We ran SevenNet-l3i5 (machine-learned potential) on ZrMn$_{6}$GaSn$_{5}$ (P-6m2, #187) and found that its elastic constant C44 is 40.16 GPa, its Poisson's ratio (Hill average) is 0.288, its longitudinal speed of sound in a polycrystal is 4.685 km/s, its transverse speed of sound in a polycrystal is 2.555 km/s and its elastic Debye temperature is 329.4 K.

When Ag$_{2}$CdSiS$_{3}$Te (Cm, #8) ((001) in-plane biaxial strain of +0.8%) is calculated with DFT-HSE06, the theoretical band gap is 1.5 eV.

When CsRbNiI$_{5}$ (Imm2, #44) is calculated with DFT-HSE06, the theoretical band gap is 0.6 eV.

We ran DFT-r2SCAN on Ti$_{5}$Pb$_{3}$ (P6$_{3}$/mcm, #193) (+2.4% axial strain along [0001] at fixed cross-section) and found that its density of states within about 0.4 eV of the Fermi level is 0.985 states/eV per atom, its energy relative to the unstrained cell is 6.162 meV/atom and its uniaxial stress, positive in tension is 4.441 GPa.

We ran DFT-PBEsol on SrAg$_{2}$Al$_{3}$ (P6/mmm, #191) and found that its elastic constant C33 is 162.4 GPa, its elastic constant C44 is 52.58 GPa, its Poisson's ratio (Hill average) is 0.236, its longitudinal speed of sound in a polycrystal is 5.135 km/s, its transverse speed of sound in a polycrystal is 3.018 km/s and its elastic Debye temperature is 368.3 K.

When ordered AgBTe$_{0.25}$S$_{0.25}$Se$_{1.5}$ (P1, #1) is calculated with DFT-HSE06, the volume is 19 Å³/atom.

We ran DFT-r2SCAN on MoAu3Ni (C2/c) and found that its formation energy is 0.3 eV/atom.

When GdSnO (P4/nmm) is calculated with DFT-HSE06, the theoretical band gap is 0.0 eV.

When SrNbS3 (Pm-3m) is calculated with rMS-RPBEl, the formation energy is -1.3 eV/atom.

We ran DFT-PBEsol on beta-CeZnPO and found that its volume is 17 Å³/atom.

We ran DFT-HSE06 on a sheet of NbSe2Cl2 (-1% uniaxial strain in its plane, at right angles to a shortest lattice vector) and found that its electron affinity is 3.7 eV.

When InSbS2 (P2/m) is calculated with DFT-r2SCAN, the density of states within about 0.2 eV of the Fermi level is 0.128 states/eV per atom.

When U2N2Te (I4/mmm) (+5.4% shear strain between [100] and [001]) is calculated with PBEsol+SOC, the magnetic moment is 0.7 μB/atom.

When ordered Cd$_{0.25}$Hg$_{0.25}$Zn$_{0.5}$S (Fmm2, #42) is calculated with DFT-PBEsol, the volume is 22 Å³/atom.

We ran MACE-MPA-0 (machine-learned potential) on Sc$_{2}$FeIn$_{4}$Sn$_{2}$ (I4/mmm, #139) and found that its volume is 23 Å³/atom.

We ran DFT-PBEsol on Fe$_{2}$CoAlC (P4/mmm, #123) (at 6 GPa) and found that its density of states within about 0.2 eV of the Fermi level is 0.949 states/eV per atom, its spin polarisation near the Fermi level is -23.33 %, its largest spin moment on one atom is 0.716 μB, its magnetocrystalline anisotropy (positive for an easy axis) is -0.022 meV/atom, its magnetocrystalline anisotropy per volume (positive for an easy axis) is -0.355 MJ/m³ and its orbital moment of the most magnetic element is 0.009 μB.

When ZnCuAl$_{4}$O$_{8}$ (F-43m, #216) (at 8 GPa) is calculated with N12-SX, the theoretical band gap is 0.0 eV.

We ran DFT-PBEsol on VSn (P2$_{1}$3, #198) (cell parameters taken from VGe) and found that its density of states within about 0.2 eV of the Fermi level is 0.530 states/eV per atom, its shear modulus (Hill average) is 89.62 GPa, its Young's modulus (Hill average) is 246.3 GPa, its elastic constant C11 is 464.5 GPa, its elastic constant C12 is 257.4 GPa and its elastic constant C44 is 81.36 GPa.

We ran rVV10 on C$_{7}$H$_{4}$Cl$_{2}$O (P2$_{1}$, #4) ((001) in-plane biaxial strain of +1.5%) and found that its electron effective mass is 3.39 m_e.

When La2PbI2 (R-3m) is calculated with GW (G0W0@r2SCAN), the theoretical band gap is 0.6 eV.

We ran r2SCAN+D3(BJ)-ATM on Ti3Te4 (R-3) and found that its volume is 28 Å³/atom.

When ZnPd$_{2}$In (Fm-3m, #225) is calculated with WC, the formation energy is -0.5 eV/atom.

We ran DFT-r2SCAN on SrHfSb$_{2}$O$_{8}$ (P-3, #147) (cell parameters taken from SrHfP$_{2}$O$_{8}$) and found that its median energy of the optical transitions is 8.678 eV.

When Ta$_{3}$TiMn$_{8}$Al$_{4}$ (Pm-3m, #221) is calculated with BLYP, the magnetic moment is 0.6 μB/atom.